Simulation summary

| formula | symmetry | case | theory | remark | result |
|---|---|---|---|---|---|
| Ba2TaS2Se2 | I4/mmm | (100) surface, 9.5 Å film | HSE06 | - | density of states within about 0.2 eV of the Fermi level 0.213 states/eV per atom |
| tetragonal Rb4OBr2 | I4/mmm | - | vdW-DF-C09 | doubtful: it includes the strain energy of another functional's geometry | formation energy -1.76 eV/atom |
| trigonal CaLaAl2Si2 | P-3m1 | - | r²SCAN+D3(BJ) | - | density of states within about 0.4 eV of the Fermi level 0.396 states/eV per atom |
| Zr2CuS4 | I41/amd | Zn substituting for Cu, 1 in 4 | PBEsol | - | substitution energy -0.13 eV |